Simulation summary

At the r2SCAN+rVV10 level, the band of the Hf-N stretch of N bonded to two C and Hf (mixed with the skeletal bend at N bonded to two C and Hf; symmetric N-C stretch of CH3 bonded to N; one mode per cell) at the reacting site before the step O-Hf(C5H5)(NMe2)(OH)* + H2O → O-Hf(C5H5)(OH)2* + HNMe2 (earlier: HfCp(NMe2)3 binds at O-H and loses NMe2 as HNMe2, then H2O replaces the grafted group's NMe2 with OH, releasing HNMe2) on alpha-cristobalite SiO2 (101) surface carrying 4.9 × 10¹⁴ single silanols/cm² (in-plane cell area of 1.6 nm²) (remark: not checked against measurements) shows a surface-normal component of the infrared intensity per cell of 1.8 km/mol.